First-principles data

Within PBEsol on r2SCAN+rVV10 geometries, substitutional La on the Hf site with a paired O vacancy at the 180° domain boundary on the (010) plane in polar Pca2₁ HfO₂ (with the tetragonal pattern reversed and the polar layers in register, which is locally Pbca, charge +1, defect at (0, 0, 0) and (-0.25, -0.25, -0.25) of the non-polar parent's cell, 3-fold O site, one defect per 53 Å² of wall) (remark: not checked against measurements; the defect changes its form as the wall passes; uncorrected for its images' field, which can attract the wall) is found to have a size of its energy difference between the two domains of 1.148 eV.

Within LDA on r2SCAN+rVV10 geometries, substitutional Al on the Hf site with a paired O vacancy at the 180° domain boundary on the (010) plane in polar Pca2₁ Hf₀.₅Zr₀.₅O₂ (with the tetragonal pattern reversed and the polar layers in register, which is locally Pbca, cations ordered in planes that alternate along c, charge +1, defect at (0, 0, 0) and (-0.25, -0.25, -0.25) of the non-polar parent's cell, 3-fold O site, one defect per 53 Å² of wall) (remark: not checked against measurements; the defect partly reverses its neighbours; the defect changes its form as the wall passes; the defect's form is only metastable; uncorrected for its images' field, which can attract the wall) is found to have a size of its energy difference between the two domains of 0.292 eV.

Within PBEsol on r2SCAN+rVV10 geometries, N substituting for O at the 180° domain wall on (100) in ferroelectric orthorhombic (Pca2_1) ZrO₂ (with the tetragonal pattern kept and the polar layers in register, charge -1, defect at (0.25, 0.75, 0.25) of the non-polar parent's cell, 3-fold O site, one defect per 51 Å² of wall) (remark: not checked against measurements; uncorrected for its images' field, which can attract the wall) is found to have a size of its energy difference between the two domains of 0.003 eV.

a vacant O site at the 180° domain wall lying in the (100) plane of the polar o-phase (Pca2₁) of Hf₀.₅Zr₀.₅O₂ (with the tetragonal pattern kept and the polar layers in register, cations ordered in planes that alternate along c, charge +2, defect at (0.25, 0.25, 0.25) of the non-polar parent's cell, 4-fold O site, one defect per 51 Å² of wall) was studied in r2SCAN on r2SCAN+rVV10 geometries (remark: not checked against measurements; the periodic cell distorts the wall's potential step; uncorrected for its images' field, which can attract the wall), where its size of its energy difference between the two domains equals 0.045 eV.

substitutional Y on the Hf site with a paired O vacancy at the 180° domain boundary on the (010) plane in polar Pca2₁ Hf₀.₅Zr₀.₅O₂ (with the tetragonal pattern kept and the polar layers in register, cations ordered in planes that alternate along c, charge +1, defect at (0, 0, 0) and (-0.25, -0.25, -0.25) of the non-polar parent's cell, 3-fold O site, one defect per 53 Å² of wall) was studied in HSE06 on r2SCAN+rVV10 geometries (remark: not checked against measurements; uncorrected for its images' field, which can attract the wall; the defect changes its form as the wall passes), where its size of its energy difference between the two domains equals 0.083 eV.

Within r2SCAN+rVV10, a vacant O site at the 180° domain wall lying in the (100) plane of the polar o-phase (Pca2₁) of HfO₂ (with the tetragonal pattern kept and the polar layers in register, charge +2, defect at (0.25, 0.75, 0.25) of the non-polar parent's cell, 3-fold O site, one defect per 51 Å² of wall) (remark: not checked against measurements; the defect changes its form as the wall passes; uncorrected for its images' field, which can attract the wall) is found to have a size of its energy difference between the two domains of 0.007 eV.

Within r2SCAN+rVV10, substitutional La on the Hf site with a paired O vacancy at the 180° domain boundary on the (100) plane in polar Pca2₁ Hf₀.₅Zr₀.₅O₂ (with the tetragonal pattern kept and the polar layers in register, cations ordered in planes that alternate along c, charge +1, defect at (0, 0, 0) and (0.25, -0.25, 0.25) of the non-polar parent's cell, 3-fold O site, one defect per 51 Å² of wall) (remark: not checked against measurements; the defect changes its form as the wall passes; the defect's form is only metastable; uncorrected for its images' field, which can attract the wall) is found to have a size of its energy difference between the two domains of 0.516 eV.

Within r2SCAN on r2SCAN+rVV10 geometries, Y in place of Zr paired with a vacancy of O at the 180° domain wall on (010) in polar orthorhombic (Pca21) ZrO2 (with the tetragonal pattern reversed and the polar layers in register, which is locally Pbca, charge +1, defect at (0, 0, 0) and (0.25, -0.25, -0.25) of the non-polar parent's cell, 3-fold O site, one defect per 54 Å² of wall) (remark: not checked against measurements; the defect partly reverses its neighbours; the defect changes its form as the wall passes; uncorrected for its images' field, which can attract the wall) is found to have a size of its energy difference between the two domains of 0.139 eV.

Within PBEsol on r2SCAN+rVV10 geometries, N substituting for O at the 180° domain wall on (100) in ferroelectric orthorhombic (Pca2_1) HfO₂ (with the tetragonal pattern kept and the polar layers in register, charge -1, defect at (0.25, 0.75, 0.25) of the non-polar parent's cell, 3-fold O site, one defect per 51 Å² of wall) (remark: not checked against measurements; uncorrected for its images' field, which can attract the wall) is found to have a size of its energy difference between the two domains of 0.003 eV.

As in place of N at the 180° domain wall on (21-30) in wurtzite AlN (an IDB* with a kink every 2½ cells, whose step moves those kinks, charge 0, one defect per 82 Å² of wall) was studied in PBEsol on r2SCAN+rVV10 geometries (remark: not checked against measurements), where its size of its energy difference between the two domains equals 0.000 eV.

Within r2SCAN+rVV10, substitutional Y on the Hf site with a paired O vacancy at the 180° domain boundary on the (100) plane in polar Pca2₁ HfO₂ (with the tetragonal pattern reversed and the polar layers in register, charge +1, defect at (0, 0, 0) and (0.25, -0.25, -0.25) of the non-polar parent's cell, 3-fold O site, one defect per 51 Å² of wall) (remark: not checked against measurements; the defect changes its form as the wall passes; uncorrected for its images' field, which can attract the wall) is found to have a size of its energy difference between the two domains of 0.150 eV.

Within LDA on r2SCAN+rVV10 geometries, Si substituting for Hf at the 180° domain wall on (100) in ferroelectric orthorhombic (Pca2_1) Hf₀.₅Zr₀.₅O₂ (with the tetragonal pattern reversed and the polar layers in register, cations ordered in planes that alternate along c, charge 0, defect at (0, 0, 0) of the non-polar parent's cell, one defect per 51 Å² of wall) (remark: not checked against measurements; the defect partly reverses its neighbours) is found to have a size of its energy difference between the two domains of 0.014 eV.

Within r2SCAN on r2SCAN+rVV10 geometries, Gd substituting for Hf at the 180° domain wall on (010) in ferroelectric orthorhombic (Pca2_1) Hf₀.₅Zr₀.₅O₂ (with the tetragonal pattern kept and the polar layers in register, cations ordered in planes that alternate along c, charge -1, defect at (0, 0, 0) of the non-polar parent's cell, one defect per 53 Å² of wall) (remark: not checked against measurements; uncorrected for its images' field, which can attract the wall) is found to have a size of its energy difference between the two domains of 0.000 eV.

Within r2SCAN+rVV10, N substituting for O at the 180° domain wall on (100) in ferroelectric orthorhombic (Pca2_1) Hf₀.₅Zr₀.₅O₂ (with the tetragonal pattern kept and the polar layers in register, cations ordered in planes that alternate along c, charge -1, defect at (0.25, 0.75, 0.25) of the non-polar parent's cell, 3-fold O site, one defect per 51 Å² of wall) (remark: not checked against measurements; uncorrected for its images' field, which can attract the wall) is found to have a size of its energy difference between the two domains of 0.040 eV.

Al_Hf at the head-to-tail 90° (011) DW in o-HfO₂ (Pca21) (a twin that exchanges b and c, by the operation (a,c,b), charge -1, defect at (0, 0, 0) of the non-polar parent's cell, one defect per 74 Å² of wall) was studied in r2SCAN on r2SCAN+rVV10 geometries (remark: not checked against measurements; the periodic cell distorts the wall's potential step; uncorrected for its images' field, which can attract the wall), where its size of its energy difference between the two domains equals 0.001 eV.

Within r2SCAN+rVV10, Si substituting for Hf at the 180° domain wall on (100) in ferroelectric orthorhombic (Pca2_1) HfO₂ (with the tetragonal pattern kept and the polar layers in register, charge 0, defect at (0, 0, 0) of the non-polar parent's cell, one defect per 51 Å² of wall) (remark: not checked against measurements) is found to have a size of its energy difference between the two domains of 0.008 eV.

Within HSE06 on r2SCAN+rVV10 geometries, a vacant O site at the 180° domain wall lying in the (100) plane of the polar o-phase (Pca2₁) of ZrO₂ (with the tetragonal pattern kept and the polar layers in register, charge +2, defect at (0.25, 0.75, 0.25) of the non-polar parent's cell, 3-fold O site, one defect per 51 Å² of wall) (remark: not checked against measurements; the defect changes its form as the wall passes; uncorrected for its images' field, which can attract the wall) is found to have a size of its energy difference between the two domains of 0.011 eV.

Gd_Hf at the head-to-tail 90° (011) DW in o-HfO₂ (Pca21) (a twin that exchanges b and c, by the operation (a,c,b), charge -1, defect at (0, 0, 0) of the non-polar parent's cell, one defect per 74 Å² of wall) was studied in r2SCAN+rVV10 (remark: not checked against measurements; the periodic cell distorts the wall's potential step; uncorrected for its images' field, which can attract the wall), where its size of its energy difference between the two domains equals 0.000 eV.

La_Al substitutional defect at the 180° DW on (213̄0) in wz-AlN (an IDB* with a kink every 2½ cells, whose step moves those kinks, charge 0, one defect per 82 Å² of wall) was studied in HSE06 on r2SCAN+rVV10 geometries (remark: not checked against measurements), where its size of its energy difference between the two domains equals 0.000 eV.

substitutional La on the Zr site with a paired O vacancy at the 180° domain boundary on the (010) plane in polar Pca2₁ ZrO₂ (with the tetragonal pattern kept and the polar layers in register, charge +1, defect at (0, 0, 0) and (-0.25, -0.25, -0.25) of the non-polar parent's cell, 3-fold O site, one defect per 54 Å² of wall) was studied in HSE06 on r2SCAN+rVV10 geometries (remark: not checked against measurements; the defect's form is only metastable; uncorrected for its images' field, which can attract the wall; the defect changes its form as the wall passes), where its size of its energy difference between the two domains equals 0.235 eV.

Within r2SCAN on r2SCAN+rVV10 geometries, H substituting for O at the 180° domain wall on (100) in ferroelectric orthorhombic (Pca2_1) Hf₀.₅Zr₀.₅O₂ (with the tetragonal pattern reversed and the polar layers in register, cations ordered in planes that alternate along c, charge +1, defect at (0.25, 0.75, 0.25) of the non-polar parent's cell, 3-fold O site, one defect per 51 Å² of wall) (remark: not checked against measurements; the two domains differ here, though by symmetry they shouldn't; uncorrected for its images' field, which can attract the wall) is found to have a size of its energy difference between the two domains of 0.038 eV.

substitutional Al on the Zr site with a paired O vacancy at the 180° domain boundary on the (100) plane in polar Pca2₁ ZrO₂ (with the tetragonal pattern reversed and the polar layers in register, charge +1, defect at (0, 0, 0) and (0.25, -0.25, -0.25) of the non-polar parent's cell, 3-fold O site, one defect per 51 Å² of wall) was studied in r2SCAN on r2SCAN+rVV10 geometries (remark: not checked against measurements; the defect partly reverses its neighbours; the defect changes its form as the wall passes; uncorrected for its images' field, which can attract the wall), where its size of its energy difference between the two domains equals 0.403 eV.

Within r2SCAN+rVV10, S_N substitutional defect at the 180° DW on (101̄0) in wz-AlN (the zigzag inversion boundary IDB*, charge +1, one defect per 93 Å² of wall) (remark: not checked against measurements; uncorrected for its images' field, which can attract the wall) is found to have a size of its energy difference between the two domains of 0.000 eV.